Simulation summary

Q: What does rev-vdW-DF2//r²SCAN+rVV10 give for the reaction O-H* + HfCl4 → O-HfCl3* + HCl at a full inhibitor layer of tris(dimethylamino)(methyl)silane (bound by SiMe(NMe2)3 + H* → SiC5H15N2* + C2H7N; 1.4 per nm²) on a-SiO2 with an OH site density of 4.1 sites/nm² (supercell area of 1.45 nm²) (remark: not checked against measurements; one patch of a glass that a learned potential made; the slab has a lower form)?
A: The energy of the transition state with respect to the separated reactants is 0.12 eV, the Ea from the adsorbed state is 0.74 eV, the ETS(inhibited) − ETS(uninhibited), each at its best site is 0.59 eV, the E(adsorbed products) − E(separated reactants) is 0.09 eV and the energy of the separated products relative to the separated reactants is 0.33 eV.